Calculated properties

formula & system & method & remark & thermochemical threshold energy at 0 K [eV] \\
\hline
NbF$_5$⁻/NbF$_5$(py) DEA channel (gas phase, intact pyridine as the neutral fragment) & py: pyridine & PBE0-D3(BJ)//ωB97X-D3(BJ) & not checked against measurements & -0.55 \\
gas-phase dissociative ionization e⁻ + Hf(NMe2)3 → Hf(NMe2)2 + NMe2⁺ (rearranged) + 2 e⁻ & - & ωB97M-V//ωB97X-D3(BJ) & not checked against measurements & 9.39 \\
gas-phase ion-pair formation e⁻ + TaCl4(Me-amd) → TaCl3(Me-amd)⁺ + Cl⁻ + e⁻ & Me-amd: N,N'-dimethylacetamidinato & ωB97M-V//ωB97X-D3(BJ) & not checked against measurements & 6.28 \\
gas-phase dissociative electron attachment e⁻ + Si(GeH3)(NMe2)3 → Si(GeH3)(NMe2)2⁻ + NMe2 & - & PBE0-D3(BJ)//ωB97X-D3(BJ) & not checked against measurements & 2.51 \\
gas-phase dissociative electron attachment e⁻ + GaMe3(NCMe) → GaMe2(NCMe)⁻ (as loosely held pieces) + CH3 & NCMe: acetonitrile & CCSD(T)//ωB97X-D3(BJ) & not checked against measurements & 2.24 \\
gas-phase dissociative ionization e⁻ + V(NtBu)Cl3 → VCl3 + NtBu⁺ (rearranged) + 2 e⁻ & - & B2GP-PLYP-D3(BJ)//ωB97X-D3(BJ) & not checked against measurements; the double hybrid and the other functionals disagree & 11.24 \\
gas-phase dissociative ionization e⁻ + TeH(NEt2) → Te(NEt2)⁺ + H + 2 e⁻ & - & r2SCAN-D4//ωB97X-D3(BJ) & not checked against measurements; a ground state's spin is unsure & 9.60 \\
gas-phase ion-pair formation e⁻ + P(NH2)(NHtBu)2 → P(NH2)(NHtBu)⁻ + NHtBu⁺ (rearranged) + e⁻ & - & r2SCAN-D4//ωB97X-D3(BJ) & not checked against measurements & 7.60 \\
gas-phase dissociative electron attachment e⁻ + BCl2(hmds) → BCl(hmds) + Cl⁻ & hmds: bis(trimethylsilyl)amido & ωB97M-V//ωB97X-D3(BJ) & not checked against measurements & 1.47 \\
the gas-phase dissociative electron attachment e⁻ + As(NH2)(NHtBu)2 → As(NHtBu)2 + NH2⁻ & - & B2GP-PLYP-D3(BJ)//ωB97X-D3(BJ) & not checked against measurements & 2.26 \\
gas-phase ion-pair formation e⁻ + HfMe(NMe2) → HfMe⁻ + NMe2⁺ (rearranged) + e⁻ & - & ωB97M-V//ωB97X-D3(BJ) & not checked against measurements; the spin-orbit correction may lower a closed shell slightly too much & 9.70 \\
gas-phase ion-pair formation e⁻ + FeCpCl → FeCl⁺ + Cp⁻ + e⁻ & - & CCSD(T)//ωB97X-D3(BJ) & not checked against measurements & 10.22 \\
gas-phase ion-pair formation e⁻ + AsMe2(NEt2) → AsMe(NEt2)⁺ + CH3⁻ + e⁻ & - & r2SCAN-D4//ωB97X-D3(BJ) & not checked against measurements & 8.66 \\
gas-phase dissociative ionization e⁻ + S(OH)(OtBu) → S(OtBu)⁺ (as loosely held pieces) + OH + 2 e⁻ & - & CCSD(T)//ωB97X-D3(BJ) & not checked against measurements & 11.10 \\
gas-phase dissociative ionization e⁻ + Pt(CO)3(py) → Pt(CO)2(py) + CO⁺ + 2 e⁻ & py: pyridine & r2SCAN-D4//ωB97X-D3(BJ) & not checked against measurements & 14.72 \\
gas-phase e⁻ + WOCl$_4$(C5H5N) → [WCl$_4$(C5H5N)]⁺ + O + 2 e⁻ & py: pyridine & PBE0-D3(BJ)//ωB97X-D3(BJ) & not checked against measurements & 12.86 \\
gas-phase ion-pair formation e⁻ + MnCp(CO)(NH3) → Mn(CO)(NH3)⁺ + Cp⁻ + e⁻ & - & B2GP-PLYP-D3(BJ)//ωB97X-D3(BJ) & not checked against measurements; a ground state's spin is unsure; spin-contaminated & 6.79 \\
gas-phase dissociative electron attachment e⁻ + MnCp(CO)(CNMe) → MnCp(CO) + CNMe⁻ (as loosely held pieces) & CNMe: methyl isocyanide & ωB97M-V//ωB97X-D3(BJ) & not checked against measurements; a ground state's spin is unsure & 1.27 \\
gas-phase dissociative electron attachment e⁻ + RuH(iPr-amd)(CO)2 → RuH(CO)2⁻ + iPr-amd & iPr-amd: N,N'-diisopropylacetamidinato & PBE0-D3(BJ)//ωB97X-D3(BJ) & not checked against measurements & 2.51 \\
gas-phase dissociative electron attachment e⁻ + LaCl2(NEt2) → LaCl(NEt2)⁻ (rearranged) + Cl & - & B2GP-PLYP-D3(BJ)//ωB97X-D3(BJ) & not checked against measurements & 4.51 \\
gas-phase dissociative ionization e⁻ + GaCl(NMe2) → GaCl + NMe2⁺ (rearranged) + 2 e⁻ & - & r2SCAN-D4//ωB97X-D3(BJ) & not checked against measurements & 6.83 \\
dipolar dissociation (DD) of an isolated BCl$_2$(NC$_4$H$_8$) molecule by electron impact to give BCl$_2$⁻ and isomerized NC$_4$H$_8$⁺ & ligand: pyrrolidino & CCSD(T)//ωB97X-D3(BJ) & not checked against measurements & 9.23 \\
gas-phase dissociative electron attachment e⁻ + Ga(NH2)(NHtBu)2 → Ga(NHtBu)2⁻ + NH2 & - & r2SCAN-D4//ωB97X-D3(BJ) & not checked against measurements & 2.00 \\